Q: What does HSE06 (relaxed in HSE06) give for H interstitial in amorphous In-Ga-O (In:Ga = 1:1) (Fermi level at the conduction band minimum, against ½H2) (remark: a learned potential made the glass; the activation energy is too high, to judge by measurements)?
A: The standard deviation over samples of the lowest formation energy plus long-range migration barrier (charge +1) is 0.09 eV.

Task: estimate the HSE06 (relaxed in HSE06) result for H_i in a-In-Ga-Zn-O (In:Ga:Zn = 1:4:1) (Fermi level at the conduction band minimum, against ½H2) (remark: a learned potential made the glass; the activation energy is too high, to judge by measurements).
Answer: standard deviation over samples of the lowest formation energy plus long-range migration barrier (charge +1) 0.13 eV

Task: estimate the DD-PBE0 result for O vacancy in amorphous In–Ga–Zn–O with a cation ratio In:Ga:Zn of 5:1:3 (Fermi level at the conduction band minimum, against ½O2) (remark: a learned potential made the glass; not checked against measurements).
Answer: standard deviation over samples of the lowest formation energy plus long-range migration barrier (charge +2) 0.28 eV

Task: estimate the r2SCAN meta-GGA result for interstitial H in amorphous In-Ga-Zn oxide (In:Ga:Zn = 1:3:2) (Fermi level at the conduction band minimum, against ½H2) (remark: a learned potential made the glass; the activation energy is too high, to judge by measurements).
Answer: standard deviation over samples of the lowest formation energy plus long-range migration barrier (charge +1) 0.06 eV

Q: What does HISS give for H_i in a-In-Ga-Zn-O (In:Ga:Zn = 2:1:1) (Fermi level at the conduction band minimum, against ½H2) (remark: a learned potential made the glass; the activation energy is too high, to judge by measurements)?
A: The standard deviation over samples of the lowest formation energy plus long-range migration barrier (charge +1) is 0.09 eV.

Q: What does r2SCAN meta-GGA give for an O vacancy in amorphous In-Ga-Zn oxide (In:Ga:Zn = 10:1:1) (Fermi level at the conduction band minimum, against ½O2) (remark: a learned potential made the glass; not checked against measurements)?
A: The standard deviation over samples of the lowest formation energy plus long-range migration barrier (charge +2) is 0.21 eV.

Task: estimate the HSE06 (relaxed in HSE06) result for oxygen vacancy, low-density amorphous InGaZnO4, 5.53 g/cc (Fermi level at the conduction band minimum, against ½O2) (remark: a learned potential made the glass; not checked against measurements).
Answer: standard deviation over samples of the lowest formation energy plus long-range migration barrier (charge +2) 0.14 eV

Q: What does HSE06 hybrid DFT give for interstitial H in amorphous In-Ga-Zn oxide (In:Ga:Zn = 4:2:3) (Fermi level at the conduction band minimum, against ½H2) (remark: a learned potential made the glass; the activation energy is too high, to judge by measurements)?
A: The standard deviation over samples of the lowest formation energy plus long-range migration barrier (charge +1) is 0.11 eV.

Q: What does r2SCAN meta-GGA give for an O vacancy in amorphous In-Ga-Zn oxide (In:Ga:Zn = 4:1:1) (Fermi level at the conduction band minimum, against ½O2) (remark: a learned potential made the glass; not checked against measurements)?
A: The standard deviation over samples of the lowest formation energy plus long-range migration barrier (charge +2) is 0.29 eV.

Q: What does HSE06 (relaxed in HSE06) give for an O vacancy in amorphous In-Ga oxide (In:Ga = 1:5) (Fermi level at the conduction band minimum, against ½O2) (remark: a learned potential made the glass; not checked against measurements)?
A: The standard deviation over samples of the lowest formation energy plus long-range migration barrier (charge +2) is 0.19 eV.

Task: estimate the HSE06 (relaxed in HSE06) result for H interstitial in amorphous In-Ga-O (In:Ga = 1:2) (Fermi level at the conduction band minimum, against ½H2) (remark: a learned potential made the glass; the activation energy is too high, to judge by measurements).
Answer: standard deviation over samples of the lowest formation energy plus long-range migration barrier (charge +1) 0.09 eV

Q: What does DD-PBE0 give for an O vacancy in amorphous In-Ga-Zn oxide (In:Ga:Zn = 5:1:6) (Fermi level at the conduction band minimum, against ½O2) (remark: a learned potential made the glass; not checked against measurements)?
A: The standard deviation over samples of the lowest formation energy plus long-range migration barrier (charge +2) is 0.31 eV.